Computed values

Task: estimate the r²SCAN result for PdPt8 (I4/mmm) (remark: the magnetic order is undecided).
Answer: maximum magnetic moment on an individual atom 0.39 μB, magnetisation μ$_{0M}$ 0.26 T, modulus of the electron spin polarization P(E$_F$) 29 % and energy of the lowest non-ferromagnetic order relative to the ferromagnetic state 2 meV per magnetic atom

Q: What does r2SCAN+U give for ferrous pyrophosphate (No. 2)?
A: The maximum magnetic moment on an individual atom is 3.42 μB, the magnetisation μ$_{0M}$ is 0.00 T and the energy of the lowest non-ferromagnetic order relative to the ferromagnetic state is -3 meV per magnetic atom.

Q: What does r²SCAN give for Ni$_2$Se (No. 63) (remark: the magnetic order is undecided)?
A: The maximum magnetic moment on an individual atom is 0.60 μB, the magnetisation μ$_{0M}$ is 0.24 T, the modulus of the electron spin polarization P(E$_F$) is 11 % and the energy of the lowest non-ferromagnetic order relative to the ferromagnetic state is 0.0 meV per magnetic atom.

Task: estimate the r2SCAN+U result for V$_{13}$ZnO$_{18}$ (No. 1).
Answer: maximum magnetic moment on an individual atom 1.93 μB, magnetisation μ$_{0M}$ 0.00 T and energy of the lowest non-ferromagnetic order relative to the ferromagnetic state -90 meV per magnetic atom